Computed values

## NbB$_2$ [P6/mmm], Ag on the Nb site (Ag$_{Nb}$)
r²SCAN results
q$_{Bader}$(Ag): 0.37 e
atomic magnetic moment of silver: 0 μB
trace of the relaxation volume tensor: 2.8 Å^3
d$_{min}$(Ag-B): 2.46 Å
d$_{min}$(Ag-Nb): 3.07 Å

## Ni$_3$Si [Pm$\bar{3}$m], Ag$_{i}$ diffusion
r²SCAN results
Bader charge on Ag at the saddle point: -0.62 e
Ag magnetic moment at the saddle point: 0 μB
saddle-point relaxation volume: 29.2 Å^3
minimum Ag-Ni distance at the transition state: 2.24 Å
minimum Ag-Si distance at the transition state: 2.29 Å